{"compound": "amorphous InGaZnO4", "system": "O atom (neighbours Ga at 1.83 Å (which has 4 O), Zn at 1.87 Å (4 O), In at 2.18 Å (6 O)), defect-free, quenched sample 2, 1 eV broadening, energy scale calibrated to ZnO's measured peak", "method": "r2SCAN with half a core hole", "remark": "such values missed their lab check; a learned potential made the glass", "leading-edge position of the O K-edge XAS at σ_abs = 0.25 Mb [eV]": 532.07, "E_centroid (O K-edge XAS, 528–548 eV) [eV]": 539.21, "1st peak energy in O K-XANES (of 3 peaks) [eV]": 534.7, "O K-edge photoabsorption peak location (no. 2 of 3) [eV]": 537.8, "energy position of peak 3 of 3 in the O K-edge absorption spectrum [eV]": 546.7}
{"compound": "otherwise H-covered Si0.5Ge0.5(001)-2×1, strained to the lattice of Si (−2.0%)", "system": "reaction SiH2Cl2(g) → SiH2Cl* + Cl* (dissociative adsorption) at the two atoms of one dimer (bare Ge and bare Ge), 2.36 nm² cell", "method": "transition-state theory on HSE06-D3(BJ)//r2SCAN+rVV10 with a ωB97M-V cluster correction", "remark": "r2SCAN+rVV10 missed its lab check on barriers; one random arrangement of the alloy", "log10 of the rate in s⁻¹ per unoccupied site for gas-phase reactant at 1 Torr crossing the barrier at 400 °C": 0.8, "log10 of the rate in s⁻¹ per unoccupied site for gas-phase reactant at 1 Torr crossing the barrier at 600 °C": 1.0, "log10 of the rate in s⁻¹ per unoccupied site for gas-phase reactant at 1 Torr crossing the barrier at 800 °C": 1.2, "log10 of the rate in s⁻¹ per unoccupied site for gas-phase reactant at 1 Torr crossing the barrier at 1000 °C": 1.3, "log k (base 10, s⁻¹) referenced to the adsorbed state, T = 400 °C": 7.7, "log k (base 10, s⁻¹) referenced to the adsorbed state, T = 600 °C": 8.6}
{"compound": "wurtzite-type AlN with calcium substituted on 16.7% and silicon on 16.7% of the cation sites", "system": "(0001) film, +1% epitaxial strain, one Al32Ca8Si8N48 SQS supercell, single-domain state", "method": "DFT-r2SCAN", "remark": "not checked against measurements", "piezoelectric stress coefficient e33 [C/m2]": 1.13, "piezoelectric stress coefficient e31 [C/m2]": -0.47, "piezoelectric stress coefficient e15 [C/m2]": -0.26, "effective piezoelectric stress coefficient e31,f of a clamped film [C/m2]": -0.87}
{"compound": "S at a Ni site of the [-111] Σ7 (321) symmetric tilt grain boundary in NiAl with the CsCl structure", "system": "substituted for Ni where the boundary is most open, one solute atom per 0.92 nm² of grain boundary", "method": "DFT-r2SCAN", "remark": "not checked against measurements", "E_seg relative to a substitutional site in bulk NiAl (negative if bound) [eV]": -1.66}